Crystal & Space group & System & Functional & Remark & Result & experimental value \\
\hline
Fe5Co4Pd & P4/mmm, tetragonal & (001) plane strained biaxially by +2% & PBE & - & maximum local spin moment 2.907 μB; energy difference ΔE with respect to the unstrained lattice 4.560 meV per atom; average of the two in-plane principal stresses (tension taken as positive) 3.065 GPa & - \\
Zr3Nb2Cr3N8 & Pm & on the lattice of Ti3Nb2Cr3N8 & HSE06 & - & maximum local spin moment 2.216 μB & - \\
calcite-type MnCO3 & - & - & PBE & - & maximum local spin moment 4.393 μB & ordered moment 5 μB (calcite, for Mn) \\
CrCl3 & - & sheet & LDA (VWN) & - & maximum local spin moment 2.709 μB & - \\
Cu5MnF8 & R-3m, rhombohedral & - & PBE+U & - & maximum local spin moment 4.670 μB & - \\
Li4Fe3NiO8 & R-3m & - & PBE+U & - & maximum local spin moment 4.240 μB & - \\
LiFeNO4 & Pnma & - & PBEsol & not the ground state & maximum local spin moment 3.288 μB & - \\
BaCrO2 & P4/mmm, tetragonal & (001) plane strained biaxially by -3% & PBEsol & - & maximum local spin moment 2.695 μB & - \\